Calculated properties

1. rock salt magnesium sulfide: DD-RSH-CAM theoretical lowest direct band-to-band transition energy minus band gap in DD-RSH-CAM 1.02 eV
2. γ-Sr₂GeSe₄: DD-RSH-CAM with spin-orbit coupling theoretical lowest direct band-to-band transition energy minus band gap in DD-RSH-CAM 0.09 eV